First-principles data

When orthorhombic CoSb2 is calculated with r²SCAN, the L* value is 79, the a* coordinate in CIELAB color space is -2, the CIELAB b* is -1 and the colour coordinate C* (CIELAB) is 2.
We ran r²SCAN on ZrFe4Ag [F-43m] and found that its L* value is 81, its a* coordinate in CIELAB color space is -1, its CIELAB b* is 6 and its colour coordinate C* (CIELAB) is 6.
We ran r²SCAN on Pd3MgLa2As4 [P-4m2] and found that its L* value is 73, its a* coordinate in CIELAB color space is 0.00, its CIELAB b* is -1 and its colour coordinate C* (CIELAB) is 1.
When RhMgSm4 [F-43m] is calculated with r²SCAN, the L* value is 81, the a* coordinate in CIELAB color space is -3, the CIELAB b* is 2 and the colour coordinate C* (CIELAB) is 3.